First-principles data

1. Ca2CuPI2 in P63/mmc: r2SCAN+rVV10 density 4.30 g/cc, E_coh per atom 3.88 eV/atom
2. orthorhombic Na₂SnSe₃ in No. 36: r2SCAN+rVV10 energy relative to competing phases 57 meV/atom